Simulation summary

When the H(i)–Te(P) complex in 3C-GaP (0 charge state, C_3v configuration) is calculated with PBEsol at r²SCAN's lattice (remark: the cell may be too small), the bond length r(H–Ga) at the defect centre (64-site cell, one-point Brillouin-zone sampling) is 1.643 Å.